When Cu2ZnSiS2Se2 (Fmm2) is calculated with LDA (remark: without LO-TO splitting), the highest zone-center phonon is 461 cm⁻¹.
We ran r2SCAN+SOC on Ba1 Br6 Na2 Sn1 (R3) and found that its formation energy is -1.80 eV per atom.